DFT results

BeMgCd2Te2Se2 in Cmm2
functional: r2SCAN
mean Se–neighbor distance (4 nearest neighbors): 2.569 Å